DFT results

DFT-PBEsol gives WMnAl (space group I4mm) a θD^el of 465.8 K. DFT-PBEsol gives PdP2 (space group C2/c, No. 15) a θD^el of 432.5 K. DFT-HSE06 gives Ru2GeZn (space group P4/mmm) a θD^el of 440.0 K. DFT-PBEsol gives Ba2MgS3 (space group Immm) a θD^el of 264.6 K. DFT-PBEsol gives Ba2AlGa3O8 (space group P1, No. 1) a θD^el of 355.1 K. DFT-PBEsol gives LaPtZn2 (space group R3m, No. 160) a θD^el of 205.3 K. HSE12 gives BeMg3TeS3 (space group R3m, No. 160) a θD^el of 348.6 K. DFT-PBEsol gives BaPt2P4 (space group Immm, No. 71) a θD^el of 290.7 K. DFT (LDA) predicts that Pb6STe5 (space group P-3m1, No. 164) has a θD^el of 201.7 K. DFT-PBEsol gives VTaGe4 (space group C2/m) a θD^el of 471.4 K. DFT-PBEsol predicts that MgZn2Ga2O6 (space group R3m, No. 160) has a θD^el of 457.0 K. DFT-PBEsol gives Cd7S5Se2 (space group R3m, No. 160) a θD^el of 207.0 K. DFT-PBEsol predicts that CaZn2SO6 (space group R-3, No. 148) has a θD^el of 545.9 K. optB88-vdW gives ScInS2 (space group R-3m, No. 166) a θD^el of 314.2 K. DFT-PBEsol predicts that LiLuS2 (space group R-3m, No. 166) has a θD^el of 321.9 K. vdW-DF-C09 gives NaScSeTe (space group R3m) a θD^el of 277.4 K.